{"formula": "trigonal Al5As3BN3", "sg": "#156", "case": "O_N center (site 1 of 3), 1 in 12", "xc": "r2SCAN+rVV10", "substitutional energy [eV]": -0.68}
{"formula": "MgYbGa4", "sg": "P-6m2", "case": "(11-20) surface, 10.9 Å film", "xc": "DFT (PBEsol)", "electron work function [eV]": 4.06}
{"formula": "hexagonal Al3IrNb2", "sg": "#194", "xc": "SCAN", "remark": "doubtful: it includes the strain energy of another functional's geometry", "heat of formation [eV per atom]": -0.77}
{"formula": "rhombohedral B18PbRu17", "sg": "#160", "xc": "DFT-LDA", "density of states N(E) averaged over approximately EF ± 0.4 eV [states/eV per atom]": 0.338}
{"formula": "MoReS6Ta", "case": "neutral V_S center (next to 1 Re and 2 Ta) in a sheet, 27-atom cell", "xc": "hybrid DFT (HSE06)", "calculated max. energy gap near EF [eV]": 1.525, "calculated energy gap between occupied and unoccupied states [eV]": 1.525}
{"formula": "rhombohedral Cu3NbS3Se", "sg": "#160", "xc": "hybrid DFT (HSE06)", "calculated max. energy gap near EF [eV]": 2.529, "calculated energy gap between occupied and unoccupied states [eV]": 2.529}
{"formula": "NiSe", "sg": "P-3m1", "xc": "DFT (r2SCAN)", "calculated energy gap [eV]": 0.00}
{"formula": "orthorhombic IrYZn", "sg": "#63", "xc": "DFT (r2SCAN)", "volume per atom [Å³/atom]": 18.8}
{"formula": "monoclinic Bi2CsRbSn2", "sg": "#8", "xc": "PET-OMat-S+D3(BJ) (machine-learned potential)", "K0 [GPa]": 21}
{"formula": "Sr2TeBr2", "sg": "P-3m1", "xc": "hybrid DFT (HSE06)", "unit cell dimension a [Å]": 4.696, "cell length c [Å]": 10.04, "calculated density [g/cc]": 4.007, "mean nearest-neighbor separation [Å]": 3.133, "closest atom–atom distance [Å]": 3.080}
{"formula": "cubic TaTiW2", "sg": "#216", "case": "(110) surface plane, 4.5 Å film", "xc": "EAM (force field)", "surface energy [J m⁻²]": 2.06}
{"formula": "hexagonal InScZr", "sg": "#194", "case": "(10-10) surface plane, 13.0 Å film", "xc": "DFT (r2SCAN)", "remark": "doubtful: the cells may differ in a second way, such as a distortion that only some of them made, so their differences needn't come from the stated change", "density of states N(E) averaged over approximately EF ± 0.2 eV [states/eV per atom]": 1.300}